Computed values

- RuRh (Pm-3m, #221): PBE (remark: doubtful) net spin moment 0.55 μB per atom
- Na4Eu2SiAs4 (Cc, #9): PBE+U net spin moment 0.64 μB per atom
- MnPd2Li (Fm-3m, #225): PBEsol net spin moment 1.12 μB per atom
- Ni4TiSnO8 (F-43m, #216): mBJ (remark: not the ground state) net spin moment 0.57 μB per atom
- nickel oxide (R-3m, #166), -1.5% uniaxial strain along [11-20]: PBEsol net spin moment 0.00 μB per atom
- MgGd4Ga12 (Im-3m): PBE+U net spin moment 0.00 μB per atom
- RuCoRh (P3m1, #156): PBEsol net spin moment 0.46 μB per atom
- H2FeO2, sheet: HSE06 net spin moment 0.80 μB per atom
- Co3Fe (R-3m): PBEsol net spin moment 1.82 μB per atom
- FeMnB8 (P2/m): LDA net spin moment 0.04 μB per atom
- iron carbonate (R-3c, #167), on the lattice of CoCO3: PBE net spin moment 0.80 μB per atom
- RhCo (R-3m, #166): PBEsol net spin moment 1.22 μB per atom
- K3CrF7 (P4/mbm, #127), spins ferromagnetic: vdW-DF2 net spin moment 0.18 μB per atom
- L12 Pd3Fe, +1.2% biaxial strain in the (001) plane: PBE net spin moment 1.07 μB per atom [measured: unstrained Pd3Fe (Cu3Au type, Pm-3m): saturation moment per atom = 1.1 μB (atomically ordered, low temperature)]
- KNaNiF4 (I4mm): r2SCAN net spin moment 0.00 μB per atom
- CdMnTe2 (R3m, #160): PBEsol (remark: not the ground state) net spin moment 1.25 μB per atom